crystal & symmetry & method & shear modulus G [GPa] & modulus of elasticity [GPa] \\
\hline
TaV$_{2}$B$_{4}$S & P-6m2 & r2SCAN & 194 & 465 \\